{"compound": "ZrNi2Si2", "space_group": "I4/mmm", "system": "-1.2% biaxial strain in the (001) plane", "method": "r²SCAN", "frequency of the lowest Γ-point optical mode (negative values denote imaginary frequencies) [cm-1]": 176.0}
{"compound": "Sr2Au", "space_group": "#64", "method": "HSE06", "formation enthalpy [eV per atom]": -0.47}